PBEsol on rescaled r²SCAN geometries (VASP) gives selenium occupying the silicon site at a single Shockley fault with (3,1) stacking on the (0001) plane of SiC (space group P63mc) (4H polytype, Zhdanov numbers counted towards the Si face, charge 0, relative to its cubic site in the bulk) (remark: not checked against measurements; a lower structure may be missing) a relative energy of the site in a cubic-stacked layer 0.9 Å from the fault centre towards the anion-terminated face of 0.213 eV, a site energy ΔE in a hexagonal (h) stacking environment, 1.6 Å from the centre of the planar defect towards the cation-terminated face of 0.196 eV and a site energy ΔE in a hexagonal (h) stacking environment, 4.1 Å from the centre of the planar defect towards the cation-terminated face of -0.068 eV.